Crystal  Case  Functional  Remark  Newly formed H-O bond length in the product [Å]  Newly formed Mo-H bond length in the product [Å]
amorphous SiO2 with 4.1 OH per nm², carrying the product of O-H* + Mo(C6H6)2 → O-Mo(C6H6)(C6H6·H)*  reaction Mo(C6H6)(C6H6·H)* + H2 → MoH(C6H6)(C6H6·H)* + H* (with that H on an atom that held the fragment, and then MoC12H14 leaves to the gas), 1.45 nm² cell  r2SCAN+rVV10  one patch of a glass that a learned potential made; the precursor's own reaction is doubtful; the slab has a lower form  1.01  1.73